First-principles data

reaction Pt(MeCp)* + H* → Pt* + MeCpH* on Si-terminated PtSi(011) (axes b < a < c), MeCpH: 1-methylcyclopentadiene | harmonic transition-state theory on r2SCAN+rVV10//rev-vdW-DF2 (remark: the same calculation in rev-vdW-DF2 missed its lab check on barriers; the saddle is only one stage's, and another may be higher; DFT didn't follow the whole path; the saddle is mainly another motion than the bond's breaking) | log10 k_fwd (s⁻¹ per site, unit coverages) at 200 °C: -10.6 | log10 k_fwd (s⁻¹ per site, unit coverages) at 300 °C: -6.9 | log10 k_fwd (s⁻¹ per site, unit coverages) at 400 °C: -4.2 | log10 of the reverse rate constant in s⁻¹ at 300 °C, per site at unit coverages: -2.7